DFT results

- Pb4HgS5 (space group R-3m): SOGGA11 (remark: doubtful: it includes the strain energy of another functional's geometry) formation energy -0.35 eV per atom
- YRu3Si2 (space group P6/mmm), biaxially strained by -2% in the (10-10) plane: DFT-PBEsol energy relative to the unstrained cell 13.32 meV/atom, mean in-plane stress, positive in tension -7.090 GPa
- MoTi3S6Se2 (space group C2/m), at the lattice parameters of MoSn3S6Se2: DFT (r2SCAN) mean distance to the nearest neighbour 2.498 Å, mean distance from the Ti site to its 6 nearest neighbours 2.524 Å
- K2LiCrH6 (space group P-3m1): mTASK largest spin moment on one atom 3.288 μB
- SrNiSe3 (space group P63mc): DFT (r2SCAN) density of states within about 0.2 eV of the Fermi level 0.671 states/eV per atom
- HfZr2Se6 (space group P-3m1): DFT-PBEsol formation energy -1.03 eV per atom
- MoFe4Au (space group F-43m): DFT (r2SCAN) (remark: doubtful) volume 13.1 Å³ per atom
- WMo2TiSe8 (space group P3m1): vdW-DF2 formation energy -0.62 eV per atom
- Cr2OTeCl2 (space group Pmmn), at 1 GPa: DFT (r2SCAN) magnetic moment 1.10 μB per atom
- Eu6Pt2Au (space group P-31m): DFT-PBEsol magnetic moment 4.66 μB per atom
- CdHg3MgS5 (space group R3m), at 1.5 GPa: DFT (r2SCAN) theoretical band gap 0.46 eV
- W5Al2C3 (space group R-3m): DFT (r2SCAN) formation energy 0.08 eV per atom